First-principles data

Within PBEsol+DMFT, TaMo3Se6Te2 (space group Cm) is found to have a computed band gap of 0.00 eV.
Within r2SCANh, LiH4PCO3 (space group #14) (-2.4% uniaxial strain along [010]) is found to have a computed band gap of 7.43 eV.
Within HSE06, BaYCu2Si2 (space group #164) (on the lattice of BaYCu2Ge2) is found to have a computed band gap of 0.00 eV.
PtGe2O4 (space group #14) was studied in evGW@r2SCAN, where its computed band gap equals 1.83 eV.
Within r²SCAN, VMn2Sn (space group #123) (remark: doubtful) is found to have a computed band gap of 0.00 eV.
Within MN12-SX, Pt5SSe8Te (space group P3m1) (+2% biaxial strain in the (0001) plane, other dimensions held) (remark: doubtful) is found to have a computed band gap of 0.21 eV.
Within HISS, ScAuS2 (space group #166) is found to have a computed band gap of 2.39 eV.
K2PdHg2Cl8 (space group #12) was studied in HSE06, where its computed band gap equals 3.37 eV.
Al4SnSiTe2 (space group #82) (+2% biaxial strain in the (001) plane) was studied in rev-vdW-DF2, where its computed band gap equals 0.91 eV.
Sr2ZnPAs (space group #36) was studied in r²SCAN, where its computed band gap equals 0.89 eV.
Within PBEsol+DMFT, V2O (space group #164) (on the lattice of Ti2O) is found to have a computed band gap of 0.00 eV.
Within HSE06, LaInHgS3 (space group Cmcm) (-0.5% uniaxial strain along [100]) is found to have a computed band gap of 1.27 eV.
tetragonal SrWO4 (+4.5% shear strain between [001] and [100]) was studied in M05, where its computed band gap equals 7.16 eV.
Within r²SCAN, In3Ga3NSb5 (space group #25) is found to have a computed band gap of 0.00 eV.
ZrSeTe (space group #24) was studied in evGW@r2SCAN, where its computed band gap equals 2.50 eV.
Within r²SCAN, Mn5Co (space group #38) is found to have a computed band gap of 0.00 eV.